YRhPd2B in P4/mmm by r²SCAN => Im ε_inter at ħω = 0.5 eV 29, Im ε_inter at ħω = 0.75 eV 21, Im ε_inter at ħω = 1 eV 12, Im ε_inter at ħω = 1.25 eV 11, Im ε_inter at ħω = 1.5 eV 14, Im ε_inter at ħω = 2 eV 22